SOGGA predicts that Ti on the Zr site (site 2 of 3) in trigonal zirconium tungsten aluminum carbide (Zr3W3Al2C4) (space group P3m1, trigonal) (1 of 12 replaced) has a near-Fermi-level density of states (DOS, window half-width ≈ 0.4 eV) of 0.423 states/eV per atom.
r2SCAN meta-GGA gives a neutral Al-on-Ni antisite defect in rhombohedral Co-Ni-Al compound CoNiAl6 (space group R3m, rhombohedral) (32-atom supercell) a near-Fermi-level density of states (DOS, window half-width ≈ 0.4 eV) of 0.449 states/eV per atom, a spin polarization near EF of -16.21 %, a net spin magnetisation per cell of 6.004 μ_B and a largest atomic spin magnetic moment of 1.757 μ_B.
DFT (PBEsol) predicts that tetragonal Pd-Sn-Bi compound Pd9Sn2Bi (space group P4/mmm, tetragonal) has a near-Fermi-level density of states (DOS, window half-width ≈ 0.4 eV) of 0.345 states/eV per atom, a Voigt–Reuss–Hill shear modulus of 61.13 GPa, a Young's modulus E in the Hill approximation of 163.7 GPa, an elastic modulus C11 of 233.9 GPa, an elastic modulus C12 of 134.6 GPa and an elastic modulus C13 of 138.4 GPa.
r2SCAN meta-GGA gives the (010) surface of CaLa2HfO6 (space group P21/c) (9.0 Å film) an ionization energy of 5.5 eV.
r2SCAN meta-GGA predicts that P on the N site in hexagonal ordered Sc1.5In0.5N (space group P63/mmc, hexagonal) (dopant: P, 25%) has a lattice parameter a of 3.329 angstrom, a c-axis lattice parameter of 20.56 angstrom, an average distance from the impurity site to the 6 nearest atoms of 2.516 angstrom and a relative change in volume per atom of 8.530 %.
HSE06 hybrid DFT predicts that the (10-11) surface plane of rhombohedral Ir-Ni compound Ir4Ni (space group R-3m, rhombohedral) (film 7.0 angstroms in thickness) has a theoretical energy gap of 0.0 eV.
LAK predicts that triclinic Pb7S5Se2 (space group P-1, triclinic) has a theoretical Eg (direct) of 1.049 eV.
r2SCAN meta-GGA gives the (1 1 0) surface plane of tetragonal Cr-Ir compound Cr5Ir (space group P4/mmm, tetragonal) (film 6.0 angstroms in thickness) (remark: doubtful) a near-Fermi-level density of states (DOS, window half-width ≈ 0.2 eV) of 0.840 states/eV per atom, a spin polarization near EF of 34.06 % and a largest atomic spin magnetic moment of 2.866 μ_B.
rev-vdW-DF2 gives a sheet of BiSbSeTe2 (space group R-3m) (1 layer) (remark: doubtful) an electron affinity χ of 4.6 eV.
r2SCAN meta-GGA predicts that rhombohedral strontium platinum fluoride (SrPtF6) (space group R-3m, rhombohedral) has a V/N of 13 A^3/atom.
DFT (PBEsol) predicts that the (1 1 0) surface plane of cubic tantalum manganese silicide (TaMn2Si) (space group Fm-3m, cubic) (film 4.1 angstroms in thickness) has a surface energy of 2.6 J/m^2.
r2SCAN+rVV10 predicts that ZnSiO3 (space group Pnma) has a heat of formation of -2.3 eV atom⁻¹. In experiments on ZnSiO3 (phase not stated), the formation enthalpy is -1262 kJ/mol.